Calculated properties

SrCaGe [#62], (001) face, 18.4-Å-thick slab
functional: HSE06@PBE
calculated smallest direct gap: 0.446 eV

Fe (iron), film with its surfaces parallel to the (001) planes, thickness of about 10 Å, with substitution of the outermost Fe by Mn
functional: DFT (PBE)
average nearest-neighbour interatomic distance: 2.460 Å
thickness between the outermost atoms: 8.655 Å
minimum distance d_min from a substitution site to any atom in the rest of the slab: 2.509 Å

Sn3GeS7Se [#156]
functional: PET-OMAD-S+D3(BJ) (machine-learned potential)
average volume per atom: 20.6 Å³ per atom

ordered In0.2Al0.8Sb [#160]
functional: PET-OMat-S (machine-learned potential)
Debye temperature derived from elastic moduli: 250.1 K

ZrBrCl [P4/nmm], (100) surface, 11.6 Å film
functional: DFT (PBE)
near-Fermi-level density of states (DOS, window half-width ≈ 0.2 eV): 0.892 states/eV per atom

GaAl3N3P [#156], Zn_Al center (site 3 of 3), 16.7% Zn doping
functional: DFT (PBE)
near-Fermi-level density of states (DOS, window half-width ≈ 0.4 eV): 0.091 states/eV per atom

SiS2 [P42/nmc], sheet, 2 layers
functional: HSE06@PBE
calculated smallest direct gap: 3.121 eV

ordered Mg0.4Cd0.6Te [#1]
functional: DFT (PBE)
lattice constant a: 4.653 Å
b: 4.653 Å
unit cell dimension c: 19.14 Å

RuAl2 [#139], (110) face, 13.4-Å-thick slab
functional: DFT (PBE)
average nearest-neighbour interatomic distance: 2.574 Å
film thickness measured between the outermost atomic centers: 11.24 Å
shortest interatomic distance: 2.525 Å

NbSbO5 [#9], V_Nb^{0} center, 28 atoms per supercell
functional: DFT (PBE)
avg. 1NN radial relaxation around the defect (+ outward, − inward): 0.172 Å
largest host-atom relaxation distance: 0.682 Å

K2HCl [#166], (11-20) face, 4.3-Å-thick slab
functional: vdW-DF2
ionization energy: 4.23 eV

CuP2 (copper diphosphide) [#14], V_P^{0} center (5-fold site), supercell of 24 atoms, under phosphorus-rich conditions
functional: DFT (PBEsol)
E_form: 2.33 eV

B20 AlPt, V_Pt^{0} center, 32 atoms per supercell
functional: r2SCAN meta-GGA
avg. 1NN radial relaxation around the defect (+ outward, − inward): -0.034 Å
largest host-atom relaxation distance: 0.095 Å

L12 NbRu3 [Pm-3m], neutral Nb-on-Ru antisite, 32-atom cell
functional: DFT (PBE)
avg. 1NN radial relaxation around the defect (+ outward, − inward): 0.052 Å
largest host-atom relaxation distance: 0.143 Å

BaPd2PAs [#123], Pd_P^{0} center, 30 atoms per supercell
functional: DFT (PBEsol)
remark: doubtful
near-Fermi-level density of states (DOS, window half-width ≈ 0.4 eV): 0.485 states/eV per atom

BaNb2O6 (barium metaniobate) [#162]
functional: DFT (PBE)
remark: doubtful
m_e*: 2.54 m₀